DFT results

K2Cd2PoO6 in C2/m; DFT (r2SCAN); nearest-neighbour Po–O distance: 2.07 angstrom; nearest-neighbour Cd–O distance: 2.32 angstrom; nearest-neighbour K–O distance: 2.73 angstrom
Mg12IrIn6 in R-3; DFT (r2SCAN); nearest-neighbour Mg–Ir distance: 2.85 angstrom; nearest-neighbour Mg–In distance: 2.96 angstrom
Fe-Pt compound FePt5 in Cmmm; DFT (r2SCAN); nearest-neighbour Fe–Pt distance: 2.69 angstrom; minimum Pt–Pt interatomic distance: 2.71 angstrom
vanadium nickel germanide V12NiGe3 in Pmmm; DFT (r2SCAN); minimum V–V interatomic distance: 2.21 angstrom; nearest-neighbour V–Ni distance: 2.60 angstrom; nearest-neighbour V–Ge distance: 2.61 angstrom
CaLa8Ir4 in C2/m; DFT (r2SCAN); nearest-neighbour La–Ir distance: 2.86 angstrom; nearest-neighbour Ca–La distance: 4.20 angstrom
Y-Ir-In compound Y2IrIn in P4/mmm; DFT (r2SCAN); nearest-neighbour Y–Ir distance: 2.95 angstrom; nearest-neighbour Y–In distance: 3.35 angstrom
yttrium iridium silicide Y2Ir2Si in C2/c; DFT (r2SCAN); nearest-neighbour Ir–Si distance: 2.44 angstrom; nearest-neighbour Y–Ir distance: 2.94 angstrom
La-Au-Bi compound LaAu8Bi3 in R3m; DFT (r2SCAN); minimum Au–Au interatomic distance: 2.83 angstrom; nearest-neighbour Au–Bi distance: 3.26 angstrom; nearest-neighbour La–Au distance: 3.33 angstrom
platinum gold antimonide Pt12AuSb3 in P4/mmm; DFT (r2SCAN); nearest-neighbour Pt–Sb distance: 2.71 angstrom; minimum Pt–Pt interatomic distance: 2.81 angstrom; nearest-neighbour Pt–Au distance: 2.85 angstrom
C10H16MoN6 in P-1; r2SCAN+rVV10; nearest-neighbour C–H distance: 1.09 angstrom; nearest-neighbour C–N distance: 1.32 angstrom; minimum Mo–Mo interatomic distance: 2.11 angstrom
rock-salt TlCl in Fm-3m; r2SCAN+rVV10; nearest-neighbour Tl–Cl distance: 3.18 angstrom
Y2CSe in P63/mmc; DFT (r2SCAN); nearest-neighbour Y–C distance: 2.55 angstrom; nearest-neighbour Y–Se distance: 2.94 angstrom
Na3La2PuTe6 in C2/m; r2SCAN+rVV10; nearest-neighbour Pu–Te distance: 3.16 angstrom; nearest-neighbour La–Te distance: 3.22 angstrom; nearest-neighbour Na–Te distance: 3.23 angstrom
francium silver sulfide FrAg3S2 in P-3m1; r2SCAN+rVV10; nearest-neighbour Ag–S distance: 2.38 angstrom; nearest-neighbour Fr–S distance: 3.67 angstrom
ZrScCS in P-6m2; DFT (r2SCAN); nearest-neighbour Zr–C distance: 2.31 angstrom; nearest-neighbour Sc–C distance: 2.36 angstrom; nearest-neighbour Sc–S distance: 2.64 angstrom; nearest-neighbour Zr–S distance: 2.70 angstrom
potassium silver chloride K3Ag2Cl7 in I4/mmm; r2SCAN+rVV10; nearest-neighbour Ag–Cl distance: 2.51 angstrom; nearest-neighbour K–Cl distance: 3.06 angstrom